Calculated properties

amorphous Sn$_{0.54}$In$_{0.27}$Si$_{0.19}$O$_{x}$ / r²SCAN+rVV10 (remark: a learned potential made the glass) / density ρ: 5.967 g/cm³ / Young's modulus: 118 GPa / average cation coordination: 5.48 / average bond length d$_{avg}$: 2.033 Å / energy of formation: -1.98 eV atom⁻¹
amorphous Si-Ca-B-Zr-O-N (cation ratio Si:Ca:B:Zr = 77:9:8:6, N/(N+O) = 0.77) / r²SCAN+rVV10 (remark: a learned potential made the glass) / density ρ: 3.077 g/cm³ / Young's modulus: 185 GPa / average cation coordination: 4.27 / average bond length d$_{avg}$: 1.853 Å / energy of formation: -1.53 eV atom⁻¹